Simulation summary

PBEsol predicts that a Cl-on-S substitution (ClS) (next to 1 Cd and 3 Mg) in MgCdS2 (space group R3m) (substitution level 1/14) has a substitution energy of 0.97 eV.
PBE gives the Ni3Te2(010) surface (space group P21/m) (11.5 Å thick film) a surface energy of 0.74 J/m2.
revTPSS predicts that 3R-WS2 (space group R3m) has a mean electron mass of 0.57 m_e.
PBE predicts that the SnGe(11-20) surface (space group P3m1) (slab thickness 4.3 Å, H-passivated) has an electron affinity of 3.21 eV.